r2SCAN meta-GGA gives a neutral N-site vacancy in ZrMo7N8 [No. 156] (N-rich) a defect formation energy of 2.21 eV.